Calculated properties

| Compound | Symmetry | Case | Method | Result |
|---|---|---|---|---|
| trigonal yttrium titanium nitride Y$_3$Ti$_2$N$_4$ | P$\bar{3}$m1 | - | r2SCAN | ratio of the second-greatest to the greatest of the three principal plasma energies 1; share of sunlight that a flat surface absorbs 46 %; transmittance of daylight through a film 10 nm thick 52 %; plasmonic quality −ε1/ε2 at 633 nm 0.68; reflectance at 633 nm 62 %; contrast of the reflectance between polarisations at 633 nm 2 points |
| Y2CoIn8 | P4/mmm | (112) surface | r2SCAN | surface energy 0.9 J/m² |
| trigonal magnesium boride Mg$_2$B | P$\bar{3}$m1 | - | r2SCAN, from the Fermi surface | mean plasma frequency 5.94 eV |
| orthorhombic zinc gallium tin antimonide ZnGaSnSb$_3$ | Imm2 | - | r2SCAN | magnetic moment 0.0 μB per atom |
| monoclinic silver titanium oxide Ag$_2$TiO$_3$ | C2/c | - | Boltzmann equation in the hybrid HSE06 | mean width of the phonons, as a share of their frequency, in HSE06 at 300 K 12.2 % |
| tetragonal lead lanthanum telluride PbLa$_4$Te$_3$ | I4/mmm | - | r2SCAN | volume 35 Å³ per atom |
| orthorhombic titanium tungsten boride TiWB$_2$ | Amm2 | - | PBEsol | phonon-limited resistivity at 300 K along the best direction 10.13 μΩ cm; ratio of the highest to the lowest resistivity by direction 1.55; phonon-limited resistivity at 77 K by Ziman's formula 0.90 μΩ cm; rise of the phonon-limited resistivity with temperature at 300 K 0.459 % per K; Drude lifetime of the electrons at 300 K 29.0 fs; plasma energy in PBEsol 3.81 eV |
| Pr3Mg7In4 | C2/m | (001) surface | r2SCAN+rVV10 | work function 3.7 eV |
| trigonal barium scandium tungsten oxide Ba$_3$Sc$_2$WO$_9$ | P$\bar{3}$m1 | - | r2SCANh | electronic permittivity 4.34; lowest optical vibration at Γ 98 cm⁻¹; highest vibration at Γ, with the longitudinal shift 832 cm⁻¹ |
| In4SnTe7 | Pc | - | HSE06 | calculated least direct gap 1.82 eV |
| orthorhombic cesium selenide Cs$_2$Se$_5$ | P2$_1$2$_1$2$_1$ | - | AMSET (on r2SCAN's bands) | mobility of electrons in the photodiode 6.2 cm²/(V s); mobility of holes in the photodiode 1.5 cm²/(V s) |
| hexagonal ScCu$_3$Al$_2$ intermetallic | P6$_3$/mmc | - | r2SCAN | volume 14 Å³ per atom |
| DyTaO4 | P-1 | - | Boltzmann equation in r2SCAN | share of the lattice thermal conductivity that is tunnelling between modes at 300 K by the Boltzmann equation in r2SCAN 15.39 %; ratio of the best direction's lattice thermal conductivity to the worst's at 300 K by the Boltzmann equation in r2SCAN 1.83; lattice thermal conductivity in its worst direction at 300 K by the Boltzmann equation in r2SCAN 2.35 W/(m K); mean width of the phonons, as a share of their frequency, at 300 K by the Boltzmann equation in r2SCAN 2.44 %; mean lattice thermal conductivity in r2SCAN at 300 K 3.49 W/(m K) |
| Sr2Ga2S5 | Pbca | wavelength: 213, thickness: 2000, diameter: 80, bias: 5, gap: HSE06, bands: semilocal | AMSET (on r2SCAN's bands) | mobility of electrons in the photodiode 7.6 cm²/(V s); mobility of holes in the photodiode 7.5 cm²/(V s) |
| GeSi3 | P-4m2 | - | HSE06 | calculated least direct gap 1.20 eV |
| Nb4CoSi | P4/mcc | (112) surface, no spin | r2SCAN | surface energy 2.6 J/m² |